DD-PBE0 gives SnSi$_{5}$N$_{8}$ (#216) a calculated direct gap E$_{g}$,dir of 5.039 eV.
HISS predicts that Gd4PtHg2Ga (Pmmm) has a magnetic moment of 3.65 Bohr magnetons per atom.
HSE06 gives intermetallic Hf$_{2}$RuAl$_{3}$ (#194) (uniaxial strain ε = +2.4% along [11-20]) a mean atomic volume of 16.9 Å³/atom.
r2SCAN predicts that AgCu2BiF8 (I-4) (-2.4% uniaxial strain along [110]) has a lattice constant c of 10.42 angstrom, a crystal density of 6.196 g/cm3, an average nearest-neighbor distance of 1.976 angstrom, a minimum distance from Cu to its nearest neighbors of 1.904 angstrom, a longest Cu–neighbour distance in the first coordination sphere of 1.915 angstrom and a mean strain normal to the load axis of 1.104 %.
HSE06+D3 predicts that C$_{8}$H$_{6}$N$_{2}$O$_{2}$S$_{4}$ (#2) (at a pressure of 1.5 GPa) has a longest S–neighbour distance in the first coordination sphere of 1.738 angstrom and a relative volume change of -9.568 %.
optPBE-vdW gives Mo2CoNiSi2 (F-43m) a N(E) within ~0.4 eV of E$_{F}$ of 1.204 states/eV per atom.
rev-vdW-DF2 predicts that WMo2Se6 (P-6m2) (-3% biaxial strain in the (0001) plane) has a calculated band gap of 0.90 eV.
HSE06 predicts that Zr$_{2}$Pr$_{2}$O$_{5}$S$_{2}$ (#139) has a largest local magnetic moment (spin contribution) of 1.903 μ_B.